DFT results

## sodium scandium carbide NaSc7C6 (P2_1), well-separated dopants
r2SCAN meta-GGA results
remark: doubtful: it includes the strain energy of another functional's geometry
interaction energy of the pair (negative for attraction): 0.570 eV

## Ag25Ge2 (Immm), close pair
DFT-LDA results
remark: doubtful: it includes the strain energy of another functional's geometry
interaction energy of the pair (negative for attraction): -0.054 eV

## Ru8PtRh3 (C2), far pair
MACE-MPA-0 (machine-learned potential) results
interaction energy of the pair (negative for attraction): 0.117 eV

## Ba6Ni2SiO7 (P1), middle one of the dopant pairs
r2SCAN0 results
remark: doubtful: it includes the strain energy of another functional's geometry
interaction energy of the pair (negative for attraction): -2.901 eV

## Na3Sr3La3O2F16 (P1), middle one of the dopant pairs
PET-OMat-S (machine-learned potential) results
interaction energy of the pair (negative for attraction): 0.192 eV

## Ta6GeSe11 (P3), well-separated dopants
HSE06+D3(BJ) results
remark: doubtful: it includes the strain energy of another functional's geometry
interaction energy of the pair (negative for attraction): -0.487 eV

## Nb2Mo2O9N (Imma), far pair
PET-OMAD-S (machine-learned potential) results
interaction energy of the pair (negative for attraction): -0.076 eV

## Pd6Se7Cl (P2_1/m), middle one of the dopant pairs
vdW-DF3-opt2 results
remark: doubtful: it includes the strain energy of another functional's geometry
interaction energy of the pair (negative for attraction): 0.070 eV

## Zr3PTe14 (P1), well-separated dopants
r2SCAN+D3(BJ) results
remark: doubtful: the cells may differ in a second way, such as a distortion that only some of them made, so their differences needn't come from the stated change
interaction energy of the pair (negative for attraction): -0.043 eV

## intermetallic Y9AgPd5Cu3 (Cm), well-separated dopants
HSE06 hybrid DFT results
remark: doubtful: it includes the strain energy of another functional's geometry
interaction energy of the pair (negative for attraction): 0.023 eV

## intermetallic Ti17Sn (P6/mmm), two solute atoms near each other
GFN1-xTB (tight binding) results
interaction energy of the pair (negative for attraction): -0.960 eV

## Rb4Sn2Te9I (Cm), middle one of the dopant pairs
r2SCAN meta-GGA results
remark: doubtful
interaction energy of the pair (negative for attraction): -0.232 eV